| Compound | Space group | Functional | Remark | Result | experiment |
|---|---|---|---|---|---|
| ZnBe3O4 | I-42m, #121 | DFT-r2SCAN | - | electronic dielectric constant 3.25; ε_0 − ε_∞ 4.72; real part of the refractive index 1.80; double refraction 0.004; sub-bandgap reflectance 0.082; high-frequency polarizability α_∞ 6.49 Å³ per formula unit | - |
| SrZrF6 | Cmme, #67 | DFT-r2SCAN | has imaginary modes | electronic dielectric constant 2.39; ε_0 − ε_∞ 8.21; real part of the refractive index 1.55; double refraction 0.012; sub-bandgap reflectance 0.046; high-frequency polarizability α_∞ 8.34 Å³ per formula unit | - |
| Zn2Ta2O7 | C2/m, #12 | DFT-r2SCAN | has imaginary modes | electronic dielectric constant 3.83; real part of the refractive index 1.96; double refraction 0.038; sub-bandgap reflectance 0.105; high-frequency polarizability α_∞ 17.1 Å³ per formula unit; highest LO frequency of the IR-active modes 1003 cm^-1 | - |
| Be2SnSiP4 | I-4, #82 | DFT-HSE06 | - | electronic dielectric constant 8.93; real part of the refractive index 2.99; double refraction 0.037; sub-bandgap reflectance 0.249; high-frequency polarizability α_∞ 25.3 Å³ per formula unit | - |
| C20H10CoN12 | P-1, #2 | DFT-HSE06 | - | electronic dielectric constant 2.89; real part of the refractive index 1.70; double refraction 0.254; sub-bandgap reflectance 0.067; high-frequency polarizability α_∞ 45.4 Å³ per formula unit | - |
| olivine-type CaCoGeO4 | - | r2SCAN+U and HSE06 | - | electronic dielectric constant 3.19; ε_0 − ε_∞ 4.64; real part of the refractive index 1.79; double refraction 0.109; sub-bandgap reflectance 0.080; high-frequency polarizability α_∞ 9.10 Å³ per formula unit | - |
| Sr4FeNbO8 | Cmmm, #65 | r2SCAN+U and HSE06 | - | electronic dielectric constant 4.09; ε_0 − ε_∞ 24.4; real part of the refractive index 2.02; double refraction 0.003; sub-bandgap reflectance 0.115; high-frequency polarizability α_∞ 24.0 Å³ per formula unit | - |
| AgSnF5 | C2/c, #15 | DFT-r2SCAN | has imaginary modes | electronic dielectric constant 2.35; ε_0 − ε_∞ 3.76; real part of the refractive index 1.53; double refraction 0.057; sub-bandgap reflectance 0.044; high-frequency polarizability α_∞ 8.56 Å³ per formula unit | - |
| K2NiF4-type Ca2SiO4 | I4/mmm | DFT-HSE06 | - | electronic dielectric constant 3.36; real part of the refractive index 1.83; double refraction 0.001; sub-bandgap reflectance 0.087; high-frequency polarizability α_∞ 7.79 Å³ per formula unit | Ca2SiO4 (larnite): refractive index 1.715 (at 589 nm, single tabulated value); Ca2SiO4 (β, P21/c): size of the birefringence 0.016 |
| ν-DyBO3 | - | DFT-HSE06 | - | electronic dielectric constant 3.26; real part of the refractive index 1.81; double refraction 0.113; sub-bandgap reflectance 0.082; high-frequency polarizability α_∞ 5.66 Å³ per formula unit | - |
| Hf2TiO6 | P42/mnm | DFT-r2SCAN | - | electronic dielectric constant 5.13; ε_0 − ε_∞ 44.4; real part of the refractive index 2.27; double refraction 0.134; sub-bandgap reflectance 0.150; high-frequency polarizability α_∞ 14.7 Å³ per formula unit | - |
| Ba4BiSbO | I4mm, #107 | DFT-HSE06 | - | electronic dielectric constant 8.07; real part of the refractive index 2.84; double refraction 0.087; sub-bandgap reflectance 0.230; high-frequency polarizability α_∞ 43.0 Å³ per formula unit | - |
| Cs4FeO3 | P-1 | r2SCAN+U+rVV10 and HSE06 | - | electronic dielectric constant 3.47; ε_0 − ε_∞ 6.91; real part of the refractive index 1.86; double refraction 0.032; sub-bandgap reflectance 0.091; high-frequency polarizability α_∞ 22.3 Å³ per formula unit | - |
| Zn3Sn2O7 | Cmc21, #36 | DFT-HSE06 | - | electronic dielectric constant 4.12; real part of the refractive index 2.03; double refraction 0.019; sub-bandgap reflectance 0.115; high-frequency polarizability α_∞ 16.2 Å³ per formula unit | - |
| BaSi7N10 | Pc, #7 | DFT-HSE06 | - | electronic dielectric constant 3.98; real part of the refractive index 1.99; double refraction 0.015; sub-bandgap reflectance 0.110; high-frequency polarizability α_∞ 25.4 Å³ per formula unit | - |
| Au2O3 | Fdd2 | DFT-r2SCAN | - | electronic dielectric constant 7.95; ε_0 − ε_∞ 1.19; real part of the refractive index 2.82; double refraction 0.720; sub-bandgap reflectance 0.227; high-frequency polarizability α_∞ 11.0 Å³ per formula unit | - |
| BiMnS2Cl | Pnma, #62 | DFT-HSE06 | - | electronic dielectric constant 6.95; real part of the refractive index 2.64; double refraction 0.358; sub-bandgap reflectance 0.202; high-frequency polarizability α_∞ 18.0 Å³ per formula unit | - |
| Ag2MnSiS4 | I-42m | DFT-HSE06 | - | electronic dielectric constant 5.39; real part of the refractive index 2.32; double refraction 0.076; sub-bandgap reflectance 0.158; high-frequency polarizability α_∞ 24.3 Å³ per formula unit | - |
| BaTi2O5 | Pnma, #62 | DFT-r2SCAN | - | electronic dielectric constant 4.37; ε_0 − ε_∞ 14.4; real part of the refractive index 2.09; double refraction 0.036; sub-bandgap reflectance 0.125; high-frequency polarizability α_∞ 13.9 Å³ per formula unit | - |
| Sr4V4O11 | Pm, #6 | r2SCAN+U and HSE06 | - | electronic dielectric constant 5.72; ε_0 − ε_∞ 27.4; real part of the refractive index 2.39; double refraction 0.168; sub-bandgap reflectance 0.168; high-frequency polarizability α_∞ 34.5 Å³ per formula unit | - |
| MgCdO2 | R-3m, #166 | DFT-r2SCAN | - | electronic dielectric constant 4.18; ε_0 − ε_∞ 10.2; real part of the refractive index 2.04; double refraction 0.035; sub-bandgap reflectance 0.118; high-frequency polarizability α_∞ 5.49 Å³ per formula unit | - |
| BaHo2ZnO5 | Pnma, #62 | DFT-HSE06 | - | electronic dielectric constant 4.00; real part of the refractive index 2.00; double refraction 0.017; sub-bandgap reflectance 0.111; high-frequency polarizability α_∞ 14.6 Å³ per formula unit | - |
| GeSbSe | Pnna, #52 | r2SCAN and r2SCAN+rVV10 | - | electronic dielectric constant 10.3; ε_0 − ε_∞ 3.08; real part of the refractive index 3.21; double refraction 0.307; sub-bandgap reflectance 0.275; high-frequency polarizability α_∞ 16.1 Å³ per formula unit | - |
| LaInTeO6 | P312, #149 | DFT-r2SCAN | - | electronic dielectric constant 3.69; ε_0 − ε_∞ 9.93; real part of the refractive index 1.92; double refraction 0.072; sub-bandgap reflectance 0.099; high-frequency polarizability α_∞ 14.7 Å³ per formula unit | - |